r²SCAN predicts that the 197Au Mössbauer spectrum of Ca8Au2Al (C2/m) has a Mössbauer quadrupole splitting of gold of -0.58 mm/s, a zz component of the Au electric-field-gradient tensor in its principal axis system of -5.20 ×10²¹ V/m² and a quadrupole asymmetry parameter for gold of 0.59.
r²SCAN predicts that the 193Ir Mössbauer spectrum of Sr2IrAgN (P4/mmm) has a Mössbauer quadrupole splitting of iridium of -8.27 mm/s, a zz component of the Ir electric-field-gradient tensor in its principal axis system of -53.6 ×10²¹ V/m² and a quadrupole asymmetry parameter for iridium of 0.00.
r²SCAN gives the 193Ir Mössbauer spectrum of Co3Ni4Ir (C2/m) a Mössbauer quadrupole splitting of iridium of 1.37 mm/s, a zz component of the Ir electric-field-gradient tensor in its principal axis system of 7.71 ×10²¹ V/m² and a quadrupole asymmetry parameter for iridium of 1.
r²SCAN predicts that the 193Ir Mössbauer resonance in Mn2Rh9Ir (P4/mmm) has a Mössbauer quadrupole splitting of iridium of -0.09 mm/s.
r2SCAN+rVV10 predicts that the 197Au Mössbauer resonance in RbAuNpTe3 (Cmcm) has a Mössbauer quadrupole splitting of gold of -0.60 mm/s, a zz component of the Au electric-field-gradient tensor in its principal axis system of -5.67 ×10²¹ V/m² and a quadrupole asymmetry parameter for gold of 0.10.
r²SCAN predicts that the 197Au Mössbauer spectrum of AgAu2Zn2 (P4/mbm) has a Mössbauer quadrupole splitting of gold of 0.84 mm/s, a zz component of the Au electric-field-gradient tensor in its principal axis system of 7.89 ×10²¹ V/m² and a quadrupole asymmetry parameter for gold of 0.01.
r²SCAN predicts that the 197Au Mössbauer resonance in LiPdAu2O4 (C2/m) has a Mössbauer quadrupole splitting of gold of -2.71 mm/s, a zz component of the Au electric-field-gradient tensor in its principal axis system of -25.3 ×10²¹ V/m² and a quadrupole asymmetry parameter for gold of 0.20.
r2SCAN+rVV10 predicts that the 197Au Mössbauer resonance in AuSb4 (P21/c) has a Mössbauer quadrupole splitting of gold of 1.21 mm/s, a zz component of the Au electric-field-gradient tensor in its principal axis system of 10.2 ×10²¹ V/m² and a quadrupole asymmetry parameter for gold of 0.84.
r²SCAN predicts that the 197Au Mössbauer spectrum of La8CoRh2Au (P2/m) has a Mössbauer quadrupole splitting of gold of -2.90 mm/s, a zz component of the Au electric-field-gradient tensor in its principal axis system of -24.2 ×10²¹ V/m² and a quadrupole asymmetry parameter for gold of 0.91.
r²SCAN gives the 197Au Mössbauer resonance in Sr4Au2N (I4/mmm) a Mössbauer quadrupole splitting of gold of 0.93 mm/s, a zz component of the Au electric-field-gradient tensor in its principal axis system of 8.73 ×10²¹ V/m² and a quadrupole asymmetry parameter for gold of 0.00.
r²SCAN predicts that the 193Ir Mössbauer spectrum of CeIrAl4Si2 (P4/mmm) has a Mössbauer quadrupole splitting of iridium of 1.59 mm/s, a zz component of the Ir electric-field-gradient tensor in its principal axis system of 10.2 ×10²¹ V/m² and a quadrupole asymmetry parameter for iridium of 0.26.
r²SCAN predicts that the 193Ir Mössbauer spectrum of LaIr2Zn2 (P4/mmm) has a Mössbauer quadrupole splitting of iridium of -4.46 mm/s, a zz component of the Ir electric-field-gradient tensor in its principal axis system of -28.9 ×10²¹ V/m² and a quadrupole asymmetry parameter for iridium of 0.00.
r²SCAN predicts that the 193Ir Mössbauer resonance in MnIrSi (P-62m) has a Mössbauer quadrupole splitting of iridium of 1.51 mm/s, a zz component of the Ir electric-field-gradient tensor in its principal axis system of 9.21 ×10²¹ V/m² and a quadrupole asymmetry parameter for iridium of 0.62.
r²SCAN gives the 197Au Mössbauer resonance in Ba6RhAu2 (P21/c) a Mössbauer quadrupole splitting of gold of -0.88 mm/s, a zz component of the Au electric-field-gradient tensor in its principal axis system of -8.14 ×10²¹ V/m² and a quadrupole asymmetry parameter for gold of 0.35.
r²SCAN predicts that the 193Ir Mössbauer spectrum of Hf3Ir2Au3 (P-62m) has a Mössbauer quadrupole splitting of iridium of 3.29 mm/s, a zz component of the Ir electric-field-gradient tensor in its principal axis system of 21.4 ×10²¹ V/m² and a quadrupole asymmetry parameter for iridium of 0.00.
r2SCAN+rVV10 predicts that the 197Au Mössbauer spectrum of RbPuAu2Sb2 (P-3m1) has a Mössbauer quadrupole splitting of gold of 3.95 mm/s, a zz component of the Au electric-field-gradient tensor in its principal axis system of 37.2 ×10²¹ V/m² and a quadrupole asymmetry parameter for gold of 0.02.